Q: What does HSE06 give for a Hf antisite on the Sr site in tetragonal perovskite strontium hafnate (remark: The perfect crystal gains by a distortion that a defect or a carrier set off in another calculation, so it is probably unstable at 0 K, and these numbers are for the undistorted form)?
A: The E(−1/−2) - E_VBM is 5.43 eV and the E_CBM - E(−1/−2) is 0.30 eV.